r2SCAN gives interstitial Ir in amorphous Ga2O3 (q = +2, average of the lowest-energy sites of the cells) (remark: a learned potential made the glass; charge or spin leaves the guest in some cells) a q_Bader(Ir) of 1.16 e and a spin moment of the whole cell (N↑ − N↓) of 1 μ_B. r2SCAN gives interstitial Ir in amorphous ZnSnO3 (q = +3 e, averaged over the simulation cells) (remark: a learned potential made the glass; a saddle is unconfirmed) a Bader charge of Ir at the transition state of migration of 1.29 e, a net spin moment at the migration saddle point of 0.0 μ_B, a nearest-neighbor distance of Ir at the transition state of migration of 1.83 Å and a distortion energy of the amorphous matrix at the saddle point for migration of 6.65 eV. r2SCAN predicts that an extra Ir atom in organosilicate glass (SiCOH) with CH2 as a quarter of its bridges (q = 0, average of the lowest-energy sites of the cells) (remark: the glass is a bond-switching model) has a q_Bader(Ir) of -0.99 e and a spin moment of the whole cell (N↑ − N↓) of 1 μ_B. r2SCAN predicts that an Ir-for-Ti substitution in TiSi in Pnma, orthorhombic has an Ir Bader charge of -1.17 e, an atomic magnetic moment of iridium of 0 μ_B, a relaxation volume ΔV_rel of -2.5 Å3, a minimum Ir-Si distance of 2.50 Å and a minimum Ir-Ti distance of 3.20 Å. r2SCAN predicts that an extra Ir atom in amorphous La2Hf2O7 (charge 0, mean over cells) (remark: a learned potential made the glass) has a q_Bader(Ir) at the starting point of migration of -0.08 e, a net spin moment at the initial site of the migration path of 1 μ_B, a nearest-neighbor distance of Ir in the initial state of migration of 1.98 Å and an E_strain of the glass (initial state of migration) of 1.06 eV. r2SCAN on r2SCAN+rVV10 geometries predicts that a surface Ir atom (bonded to 9 Ir, and to Cl and Ti of the adsorbate; 0.1 Å above the adsorbate-free surface's top heavy atom; one of 2 alike) beside the adsorbed product of the step TiCl4 → TiCl3* + Cl* on clean Ir(111) (0.98 nm⁻² coverage) (remark: the product may have lower forms) has a ground-state Bader charge of Ir of -0.02 e, a Bader charge on core-ionised Ir, counting the hole's positive charge of -0.17 e and a max–min spread in initial-state Ir 4f7/2 chemical shifts among like atoms of 0.08 eV. r2SCAN gives interstitial Ir in amorphous SnO2 (q = -1 e, averaged over the simulation cells) (remark: a learned potential made the glass; charge or spin leaves the guest in some cells) a q_Bader(Ir) at the starting point of migration of 0.80 e, a net spin moment at the initial site of the migration path of 0.0 μ_B, a nearest-neighbor distance of Ir in the initial state of migration of 2.02 Å and an E_strain of the glass (initial state of migration) of 4.20 eV. r2SCAN predicts that an extra Ir atom in amorphous Zn2SiO4 (charge +2, mean over cells' lowest sites) (remark: a learned potential made the glass) has a q_Bader(Ir) of 0.92 e and a spin moment of the whole cell (N↑ − N↓) of 1 μ_B.